With DFT (r2SCAN), we obtain for HfTiTaB6 (P6mm) a magnetic moment of 0.00 μ_B/atom.